Formula	Symmetry	Case	Method	Average DOS within approximately ±0.2 eV of the Fermi level [states/eV per atom]
Mo<sub>5</sub>Ir<sub>3</sub>Ni<sub>2</sub> intermetallic	Cm, #8	at 10 GPa	vdW-DF2	0.876